First-principles data

formula  symmetry  theory  result
Zr2Pd3Au2  No. 12  DFT-r2SCAN  quadrupole coupling size (Au) 74.3 MHz; highest NQR line (Au) 42.2 MHz
Ba3Sr3Ag2Au  P-62m  DFT-r2SCAN  quadrupole coupling size (Au) 39.1 MHz; highest NQR line (Au) 19.6 MHz
Ca2Au6Al3  No. 167  DFT-r2SCAN  quadrupole coupling size (Au) 256 MHz; highest NQR line (Au) 136 MHz
ScRhCuAu  Pmmm  DFT-r2SCAN  quadrupole coupling size (Au) 246 MHz; highest NQR line (Au) 125 MHz
LaIr2Al3  No. 191  DFT-r2SCAN  quadrupole coupling size (Ir) 61.8 MHz; highest NQR line (Ir) 30.9 MHz
BaAu2Zn5  Immm  DFT-r2SCAN  quadrupole coupling size (Au) 135 MHz; highest NQR line (Au) 67.7 MHz
NiAuF  No. 36  DFT-r2SCAN  quadrupole coupling size (Au) 451 MHz; highest NQR line (Au) 233 MHz
KHgF  No. 129  r²SCAN+rVV10  quadrupole coupling size (Hg) 29.6 MHz; highest NQR line (Hg) 14.8 MHz
Sc4IrAu2  No. 166  DFT-r2SCAN  quadrupole coupling size (Au) 18.3 MHz; highest NQR line (Au) 9.17 MHz
V6MoIr  No. 38  DFT-r2SCAN  quadrupole coupling size (Ir) 38.0 MHz; highest NQR line (Ir) 20.3 MHz
Na2HgMnCl6  No. 14  r²SCAN+U  quadrupole coupling size (Hg) 58.2 MHz; highest NQR line (Hg) 32.7 MHz
CaPdAgAu  I-4m2  DFT-r2SCAN  quadrupole coupling size (Au) 250 MHz; highest NQR line (Au) 125 MHz
Nb3AuGa  No. 198  DFT-r2SCAN  quadrupole coupling size (Au) 198 MHz; highest NQR line (Au) 98.8 MHz
LiBa4AuO6  Cmcm  DFT-r2SCAN  quadrupole coupling size (Au) 409 MHz; highest NQR line (Au) 209 MHz
Mg2IrAg  No. 123  DFT-r2SCAN  quadrupole coupling size (Ir) 311 MHz; highest NQR line (Ir) 155 MHz
SrAu2Sn  No. 194  DFT-r2SCAN  quadrupole coupling size (Au) 180 MHz; highest NQR line (Au) 89.8 MHz
Sr2HgO2At2  C2/m  r²SCAN+rVV10  quadrupole coupling size (Hg) 582 MHz; highest NQR line (Hg) 292 MHz
ordered Rb1.5K0.5AuBi  No. 6  r²SCAN+rVV10  quadrupole coupling size (Au) 586 MHz; highest NQR line (Au) 293 MHz
BaAu(HF2)F4  No. 2  DFT-r2SCAN  quadrupole coupling size (Au) 240 MHz; highest NQR line (Au) 125 MHz
V2IrGa  No. 71  DFT-r2SCAN  quadrupole coupling size (Ir) 634 MHz; highest NQR line (Ir) 325 MHz
Ba2IrPdGa6  No. 166  DFT-r2SCAN  quadrupole coupling size (Ir) 98.5 MHz; highest NQR line (Ir) 49.2 MHz
Na2HgGaF8  No. 65  DFT-r2SCAN  quadrupole coupling size (Hg) 51.2 MHz; highest NQR line (Hg) 26.4 MHz
CaAuAl4  No. 63  DFT-r2SCAN  quadrupole coupling size (Au) 58.0 MHz; highest NQR line (Au) 32.7 MHz
La6PdAu2  No. 14  DFT-r2SCAN  quadrupole coupling size (Au) 267 MHz; highest NQR line (Au) 151 MHz